tetragonal GeO2, conduction electrons / PBEsol on HSE06 bands / DOS effective mass including valley degeneracy at 300 K: 0.28 m_0 / band-edge effective density of states at T = 300 K: 0.36 ×10¹⁹ per cm³ / model-predicted Seebeck coefficient α at a doping level of 1e18 cm⁻³ and T = 300 K: -280 uV/K / modelled peak thermoelectric power factor at 300 K: 6.0 μW/(cm K²) / electronic contribution to the dielectric constant: 3.90 / static dielectric constant ε0: 14.0
La5Y3O12 (I212121, #24) / r2SCAN / electronic contribution to the dielectric constant: 3.93 / phonon contribution to the static permittivity: 12.0 / refractive index (RI): 1.98 / Δn: 0.004 / optical reflectivity at photon energies below Eg: 0.109 / electronic polarizability αe: 40.3 Å³ per formula unit
NbSb3(PO4)6 (R3, #146) / r2SCAN (remark: signs depend on the cell's orientation) / linear electro-optic coefficient r11: -0.96 pm/V / linear electro-optic coefficient r41: 0.83 pm/V / linear electro-optic coefficient r51: -0.73 pm/V / linear electro-optic coefficient r33: 0.53 pm/V / linear electro-optic coefficient r13: 0.29 pm/V / linear electro-optic coefficient r22: 0.22 pm/V
Sr4BiSbO (I4mm, #107) / r2SCAN+rVV10 / rms thermal displacement of Sr atoms parallel to c at 298 K: 0.110 Å / rms thermal displacement of Sr atoms normal to the c axis at 298 K: 0.104 Å / rms thermal displacement of Bi atoms parallel to c at 298 K: 0.092 Å / rms thermal displacement of Bi atoms normal to the c axis at 298 K: 0.102 Å / rms thermal displacement of Sb atoms parallel to c at 298 K: 0.093 Å / rms thermal displacement of Sb atoms normal to the c axis at 298 K: 0.098 Å
GeO (P212121) / r2SCAN (remark: signs depend on the cell's orientation) / ionic contribution to the Pockels coefficient r41: -1.60 pm/V / ionic contribution to the Pockels coefficient r52: -0.32 pm/V / ionic contribution to the Pockels coefficient r63: 0.57 pm/V
Rb2UO4 (I4/mmm, #139) / r2SCAN / vibrational free energy at 50 K: 44 meV atom⁻¹ / vibrational free energy at 100 K: 40 meV atom⁻¹ / vibrational free energy at 200 K: 22 meV atom⁻¹ / vibrational free energy at 298 K: -5 meV atom⁻¹ / vibrational free energy at 600 K: -128 meV atom⁻¹ / vibrational free energy at 1000 K: -349 meV atom⁻¹
Cu2CdSiS4 (I-42m, #121), T = 600 K / r2SCAN / lattice thermal conductivity κL: 1.9 W m⁻¹ K⁻¹ / lattice thermal conductivity κ_pure of isotopically pure material: 2.0 W m⁻¹ K⁻¹ / lattice thermal conductivity κL for 100 nm grains: 1.2 W m⁻¹ K⁻¹ / lattice thermal diffusivity: 0.93 mm²/s / isochoric heat capacity per unit volume: 2.10 MJ/(m³ K) / heat-capacity-weighted anharmonic linewidth-to-frequency ratio in percent: 7.6
BaCeN2 (P63/mmc, #194), T = 300 K / r2SCAN / lattice thermal conductivity κL of an individual 100 nm crystallite along the a axis: 2.5 W m⁻¹ K⁻¹ / lattice thermal conductivity along the b axis within a single 100 nm grain: 2.5 W m⁻¹ K⁻¹ / single-grain lattice thermal conductivity κl (c axis, 100 nm grain): 2.4 W m⁻¹ K⁻¹
half-Heusler TiPdSn (F-43m, #216) / r2SCAN / average on-site IFC (Ti): 132 N/m / average on-site IFC (Pd): 169 N/m / average on-site IFC (Sn): 163 N/m
Ca3Si2P4 (P21/c, #14), T = 300 K / r2SCAN / Λ_median of heat-carrying phonons: 50 nm / thermal-conductivity-weighted median phonon group velocity: 3.6 km/s / κ-weighted median phonon relaxation time: 13 ps
Y2Pd2O7 (Fd-3m), at 300 K / r2SCAN / frequency ω at which the normalized cumulative κL of 100 nm grains reaches 50%: 93 1/cm / frequency ω at which the normalized cumulative κL of 100 nm grains reaches 90%: 258 1/cm
Cu2HgGeTeSe3 (Cm, #8) / r2SCAN+rVV10 / Se a-axis RMS displacement at 298 K: 0.111 Å / Se rms displacement from equilibrium along b, ⟨u_b²⟩^(1/2), at 298 K: 0.114 Å / rms thermal displacement of Se atoms parallel to c at 298 K: 0.111 Å